finite-field PBEsol gives those unreacted O-H bonds that were held in place (4 per cell) around the step O-H* + SiMe3Cl → O-SiMe3* + HCl on hydroxylated monoclinic HfO2(-111) slab carrying 2.3 bridging and 2.3 terminal OH groups per square nanometer (cell covering 1.3 square nanometres) (remark: not checked against measurements; each bond is taken as a local mode) a combined infrared band strength of their stretches prior to the step, for polarisation normal to the surface of 104 km/mol.
finite-field PBEsol predicts that those unreacted O-H bonds that were held in place (4 per cell) around the step Hf-O-H* + SiMe3(NMe2) → Hf-O-SiMe3* + HNMe2 (earlier: HfCl4 binds at O-H and loses Cl as HCl, then H2O replaces the grafted group's Cl with OH, releasing HCl (three times)) on α-cristobalite SiO2(101) with 4.9 single silanols per nm² (1.6 nm² cell) (remark: not checked against measurements; another conformer than in r2SCAN+rVV10; each bond is taken as a local mode) has a combined infrared band strength of their stretches prior to the step, for polarisation normal to the surface of 298 km/mol.